Computed values

## hafnium diboride (HfB2) (P6/mmm), migration of the niobium interstitial
r2SCAN meta-GGA results
magnetic moment of Nb (in the lowest state): 0 μB
relaxation volume (in the lowest state): 33.1 Å³
shortest Nb-B distance (in the lowest state): 1.99 Å
shortest Nb-Hf distance (in the lowest state): 2.48 Å

## IrAl (Pm-3m), niobium diffusing by the vacancy mechanism, occupying the Ir lattice site, associated with a missing Ir atom
RPBE on r2SCAN geometries results
magnetic moment of Nb (at the transition state): 0.49 μB